DFT results

With r2SCAN+rVV10, we obtain for Al2SrTe4 (space group Fddd, #70) an incompressibility of 30 GPa.

With r2SCAN+rVV10, we obtain for Ag3Au15Ba3Cs2 (space group R3m, #160) an incompressibility of 40 GPa.

Calculations on Au2Nb3PdPt6 (space group Cm, #8) with r2SCAN meta-GGA yield an E_form of -0.57 eV per atom.

With r2SCAN meta-GGA, we obtain for BeO88Sr7Ta32 (space group P1, #1) a calculated E_g of 4.00 eV.

With r2SCAN+U, at the ground state's structure, we obtain for Al3Ca2GaO8 (space group Pm, #6) an estimated depth of the Ce³⁺ 5d level below the conduction band edge of 1.06 eV.

Calculations on B6CrO12 (space group R-3, #148) with r2SCAN+rVV10 yield a calculated E_g of 1.53 eV.

Calculations on Ta2Os4IrGeB2 (space group P4/mbm) with r2SCAN meta-GGA yield a net spin moment of 0.00 μ_B/atom.

With r2SCAN meta-GGA, we obtain for Al2CaTe4 (space group I422, #97) a modulus of rigidity (G) of 13 GPa and a Young's modulus of 33 GPa.

With r2SCAN meta-GGA, we obtain for Ca4O2Sn (space group Pnma, #62) an incompressibility of 41 GPa.

Calculations on the (0001) surface of Mg2O6PbZr (space group R3, #146) with r2SCAN meta-GGA yield a γ_surf of 1.13 J/m2.

With r2SCAN meta-GGA, we obtain for B3BaC3FGd (space group Cmce, #64) an incompressibility of 138 GPa.

Calculations on Nb3AlC2 (space group P-3m1) with DFT-LDA yield a modulus of rigidity (G) of 116 GPa and a Young's modulus of 295 GPa.

With r2SCAN meta-GGA, we obtain for Cu6SeS2 (space group Fd-3m) a ρ of 6.33 g cm⁻³, a ΔE vs. competing phases of 160 meV atom⁻¹ and a cohesive energy of 3.57 eV per atom.

With r2SCAN meta-GGA, we obtain for Ge5Zr3 (space group Cmcm, #63) a calculated E_g of 0.00 eV.

With PBE0, we obtain for Li14MnN5 (space group Cmmm, #65) an E_form of -0.38 eV per atom.

Calculations on Cr4B3N (space group Cmcm) with r2SCAN meta-GGA yield a net spin moment of 0.21 μ_B/atom.